First-principles data

[r2SCAN+rVV10] Bi9In27Te18F (space group #119), spin-paired calculation: average volume per atom = 29.4 Å³/atom
[r2SCAN meta-GGA] tetragonal Fe3B (space group I-4): max. atomic moment = 2.65 μB, volume magnetization μ0M = 2.16 T, absolute DOS spin polarization at EF = 32 %, energetic preference for ferromagnetism over the lowest-lying alternative ordering = 126 meV per magnetic atom; vs measured: saturation magnetisation = 1.61 T (tetragonal, 298 K)
[r2SCAN+rVV10] Cs2AgNbSe4 (space group #70): E_f = -1.12 eV/atom
[r2SCAN+rVV10] Ag3GeTe4 (space group I-42m), (112) surface: E_surf = 0.46 J/m^2